Simulation summary

LAK predicts that h-ScN (P63/mmc) (remark: doubtful: it includes the strain energy of another functional's geometry) has a formation energy of -2.00 eV/atom. Experiment gives ScN (Fm-3m) a formation enthalpy of -285 kJ/mol, or -1.48 eV/atom (298 K).
SevenNet-l3i5 (machine-learned potential) predicts that ordered In₀.₅Ga₀.₅Te (#10) has a formation energy of -0.25 eV/atom.
DFT-PBE gives Hf₂Sn₂Te₃SSe₄ (#1) a formation energy of -0.51 eV/atom.
RPBE gives InAl3O6 (R3) (remark: doubtful: it includes the strain energy of another functional's geometry) a formation energy of -2.40 eV/atom.
RPBE predicts that ordered Hf₀.₅Zr₀.₅O₂ (#88) has a formation energy of -3.31 eV/atom.
rev-vdW-DF2 predicts that chalcopyrite LiInTe₂ (#122) (remark: doubtful: it includes the strain energy of another functional's geometry) has a formation energy of -0.60 eV/atom.
r2SCAN+rVV10 predicts that BeCdSn₂P₄ (#82) has a formation energy of -0.21 eV/atom.
DFT-PBEsol gives Cd2Hg2SeTe3 (P3m1) a formation energy of -0.24 eV/atom.
DFT-PBE gives Hf₄Zr₄SiCN₆ (#10) a formation energy of -1.39 eV/atom.
WC gives InGaO₃ (#148) (remark: doubtful: it includes the strain energy of another functional's geometry) a formation energy of -1.76 eV/atom.
DFT-r2SCAN predicts that SrSO₃ (#11) has a formation energy of -2.37 eV/atom. In experiments on SrSO3 (phase not stated), the formation enthalpy is -1177 kJ/mol (298 K).
DFT-r2SCAN gives ordered Mg₀.₂₅Zn₀.₇₅O (#8) a formation energy of -1.94 eV/atom.
r2SCAN+rVV10 gives ordered WSe₀.₂₅Te₁.₇₅ (#6) a formation energy of -0.14 eV/atom.
rev-vdW-DF2 predicts that ordered GaAs₀.₆Sb₀.₄ (#8) has a formation energy of -0.22 eV/atom.
r2SCAN+rVV10 predicts that AuCu3-type YIn3 (Pm-3m) (remark: doubtful: it includes the strain energy of another functional's geometry) has a formation energy of -0.56 eV/atom.
DFT (LDA) predicts that HfZrSe₂Te₂ (#10) (remark: doubtful: it includes the strain energy of another functional's geometry) has a formation energy of -1.06 eV/atom.